Compound & Symmetry & System & Method & Remark & γ$_{surf}$ [J m-2] \\
\hline
ScNbSi & P4/nmm & (100) facet, t$_{film}$ = 3.8 Å & HSE06 hybrid DFT & doubtful: it includes the strain energy of another functional's geometry & 1.9 \\